Ni2Pd3Au (space group P4/mmm) / r2SCAN meta-GGA / absolute value of the spin moment μ_S at the Ni site (SOC included) 0.98 Bohr magnetons / absolute value of the spin moment μ_S at the Pd site (SOC included) 0.25 Bohr magnetons / total spin moment (SOC included) 2.50 μB per formula unit
UPd2Al3 (space group P6/mmm) / r2SCAN meta-GGA / absolute value of the spin moment μ_S at the U site (SOC included) 2.24 Bohr magnetons
Sc3Ni8Ir (space group R3m) / r2SCAN meta-GGA / absolute value of the spin moment μ_S at the Ir site (SOC included) 0.42 Bohr magnetons / total spin moment (SOC included) 2.57 μB per formula unit
Ce2CmN3 (space group Immm) / r2SCAN meta-GGA / absolute value of the spin moment μ_S at the Ce site (SOC included) 0.53 Bohr magnetons / magnitude of the Cm spin magnetic moment with spin-orbit coupling 6.31 Bohr magnetons
K2USb2S6 (space group C2/m) / r2SCAN+rVV10 / absolute value of the spin moment μ_S at the U site (SOC included) 1.77 Bohr magnetons
Cs2LiNpCl6 (space group Fm-3m) / r2SCAN+U / absolute value of the spin moment μ_S at the Np site (SOC included) 3.56 Bohr magnetons / total spin moment (SOC included) 3.88 μB per formula unit
WFeRhIr (space group I-4m2) / r2SCAN meta-GGA / absolute value of the spin moment μ_S at the W site (SOC included) 0.21 Bohr magnetons / absolute value of the spin moment μ_S at the Fe site (SOC included) 2.91 Bohr magnetons / total spin moment (SOC included) 2.79 μB per formula unit
Hf4CoN2 (space group Cmcm) / r2SCAN meta-GGA / absolute value of the spin moment μ_S at the Co site (SOC included) 0.79 Bohr magnetons
Cr2Pt9Ge (space group P4/mmm) / r2SCAN meta-GGA / absolute value of the spin moment μ_S at the Cr site (SOC included) 3.14 Bohr magnetons / total spin moment (SOC included) 6.35 μB per formula unit
YNp5P6 (space group C2/m) / r2SCAN meta-GGA / absolute value of the spin moment μ_S at the Np site (SOC included) 3.37 Bohr magnetons / total spin moment (SOC included) 18.62 μB per formula unit
La6Fe2Au (space group Immm) / r2SCAN meta-GGA / absolute value of the spin moment μ_S at the La site (SOC included) 0.15 Bohr magnetons
Sr3Co2Sn7 (space group Cmmm) / r2SCAN meta-GGA / absolute value of the spin moment μ_S at the Co site (SOC included) 1.06 Bohr magnetons
Cm3P2S (space group Immm) / r2SCAN meta-GGA / magnitude of the Cm spin magnetic moment with spin-orbit coupling 6.56 Bohr magnetons
Ca2CoPt3Si4 (space group P-4m2) / r2SCAN meta-GGA / absolute value of the spin moment μ_S at the Co site (SOC included) 1.15 Bohr magnetons
Fr2CoF6 (space group Fm-3m) / r2SCAN+U / absolute value of the spin moment μ_S at the Co site (SOC included) 0.91 Bohr magnetons / total spin moment (SOC included) 1.00 μB per formula unit
KCdPuCl6 (space group P-31c) / r2SCAN+U / absolute value of the spin moment μ_S at the Pu site (SOC included) 4.56 Bohr magnetons / total spin moment (SOC included) 4.86 μB per formula unit